DFT results

Q: What does r²SCAN (VASP, relaxed) give for the phosphorus dopant replacing silicon at site 1 of atomic plane 5 (coordinated by 4 Si) at the interface between silicon and amorphous Hf0.50Si0.50, sample 2?
A: The segregation energy E_seg from the bulk is -0.28 eV, the shift in the Schottky barrier for electrons is -0.492 eV and the extra volume due to the impurity atom is 2.00 Å^3.

Task: estimate the BEEF-vdW (VASP, free layers: 4, k points: 12, layers: 7) result for O/W(110) at -3% strain.
Answer: adsorption energy E_ads of O at 1/4 monolayer -3.80 eV

Q: What does BEEF-vdW (VASP) give for O2 on Co(0001), with oxygen at 3/8 ML, away from the pair?
A: The energy barrier for O2 dissociation is 0.00 eV, the energy of dissociative adsorption of O2 is -2.33 eV and the initial work function before O2 adsorbs is 6.36 eV.

Task: estimate the r²SCAN result for the phosphorus dopant replacing silicon at site 1 of atomic plane 2 (coordinated by 4 Si) at the interface between silicon and amorphous Ti0.50Si0.50, sample 1.
Answer: extra volume due to the impurity atom -0.214 Å^3, residual energy E_res after removing the dopant 0.00059 eV and magnitude of the volume change remaining once the dopant is removed 0.022 Å^3

Q: What does a tunnelling model on r²SCAN (VASP, relaxed) give for a-Ti0.50(Si,Ge)0.50/Si0.5Ge0.5 (wide contact sample 9, dopant: C on Ge, plane 2, site 5, NN: 3 Ge, 1 Si)?
A: The log₁₀(ρc in Ω·cm²) is -8.76.

Q: What does ωB97M-V (PySCF, basis: jun-cc-pV(Q+d)Z) give for an isolated H3Si–OCH3 molecule?
A: The dissociation energy of the Si–O bond is 4.708 eV.

Task: estimate the PET-MAD (a learned potential) result for the Ru grain boundary on (11-21) with interstitial hole 2 occupied by C.
Answer: per-defect segregation energy -0.26 eV, grain boundary energy (GBE) 0.48 J/m2 and grain boundary expansion 0.308 Å

Q: What does r²SCAN (our DFT code, on VASP's structure) give for Si0.5Ge0.5 contacted by amorphous Ti0.62(Si,Ge)0.38 (sample 4) with Se in place of Ge at site 3 of plane 3 (neighboring atoms: 3 Ge, 1 Si)?
A: The segregation energy E_seg from the bulk is -1.08 eV and the shift in the Schottky barrier for electrons is -0.366 eV.

Q: What does r²SCAN (our DFT code, free layers: 2, k points: 12, layers: 4) give for O2 on Ru(0001) at an oxygen coverage of 1/2 ML?
A: The energy barrier for O2 dissociation is 0.00 eV, the energy of dissociative adsorption of O2 is -3.92 eV and the initial work function before O2 adsorbs is 5.91 eV.

Task: estimate the r²SCAN (VASP, relaxed, k points: 4) result for C in a void of the film (site 2, with 1 Ti as neighbours) at a contact of amorphous Ti0.50Si0.50 on Si, sample 4.
Answer: segregation energy E_seg from the bulk -1.12 eV, shift in the Schottky barrier for electrons 0.194 eV and extra volume due to the impurity atom 12.4 Å^3

Task: estimate the HSE06 + SOC result for wide sample 4 of the a-Ti0.50(Si,Ge)0.50/Si0.5Ge0.5 contact stack with As in place of Si in the film (site 22, coordination shell of 7 Ti, 1 Ge and 1 Si).
Answer: segregation energy E_seg from the bulk -1.01 eV and shift in the Schottky barrier for electrons 0.000 eV

Q: What does r²SCAN (VASP, on a learned potential's structure, cutoff ev: 450, grain ang: 14, mesh ang: 32, relaxed ang: 9, semicore: True) give for a Σ11(113) grain boundary in Rh with O in hole 1?
A: The per-defect segregation energy is -1.08 eV and the grain boundary energy (GBE) is -0.94 J/m2.

Q: What does kinetic Monte Carlo on BEEF-vdW (VASP) give for oxygen on the (110) face of vanadium after a 1.4-langmuir dose of O2 at 350 K?
A: The θO is 0.30 ML.

Task: estimate the CCSD(T) at the basis limit result for the AlH + H3Si–SiH2OH insertion reaction.
Answer: insertion TS energy relative to isolated reactants 46.48 kJ/mol and product energy relative to separated reactants -110.50 kJ/mol

Task: estimate the r²SCAN result for the Cu Σ13(510) GB with interstitial C at site 2.
Answer: grain boundary expansion 0.404 Å and area-specific resistance (ASR) 0.403 fΩ m²

Q: What does HSE06 (VASP, on relaxed structures, arrangements: 8, force limit: 0.02) give for carbon diffusion via Si⁰-Si³⁺-O in Si(110)/SiO2 interface model H (entry 38, d(Si-Si) = 2.33 Å, ∠Si-O-Si = 137°)?
A: The final-state energy relative to the initial state of the hop is 3.16 eV.